DFT results

hybrid DFT (HSE06) predicts that the P(N) defect in w-AlN (charge +3, spin 1/2, about C1 symmetry, nucleus: Al with 3 N at 1.82 to 1.87 Å and 1 P at 2.22 Å, 2.22 Å from the atom with the most spin) (remark: a lower, rearranged state exists; the isotropic part lacks core polarization) has a smallest-magnitude principal component of A(²⁷Al) of -13.7 MHz, an aluminum-27 A-tensor principal value ranked second by magnitude of -13.8 MHz and a principal ²⁷Al hyperfine coupling of largest magnitude of -14.3 MHz. hybrid DFT (HSE06) predicts that the C(O) defect in α-Al2O3 (charge +1, spin 1/2, about C1 symmetry, nucleus: Al with 6 O at 1.83 to 1.97 Å, 2.92 Å from the atom with the most spin) (remark: this charge is never the stable one; the isotropic part lacks core polarization) has a smallest-magnitude principal component of A(²⁷Al) of 13.7 MHz, an aluminum-27 A-tensor principal value ranked second by magnitude of 14.5 MHz and a principal ²⁷Al hyperfine coupling of largest magnitude of 18.8 MHz.